DFT results

Si-I, S_Si-Ni_i complex, charge +1, spin 1/2, about C1 symmetry, nucleus: Ni with 1 S at 2.22 Å and 5 Si at 2.28 to 2.57 Å, part of the defect and with the most spin
functional: HSE06
remark: transition-metal guests' couplings missed their lab check; much of the isotropic part may be the PAW potential's error; the orbital term is left out, and may be large
principal ⁶¹Ni hyperfine value (smallest in size): -67.3 MHz
principal ⁶¹Ni hyperfine value (middle in size): -127 MHz
principal ⁶¹Ni hyperfine value (largest in size): -136 MHz
core-polarization part of the isotropic ⁶¹Ni hyperfine coupling: 20.1 MHz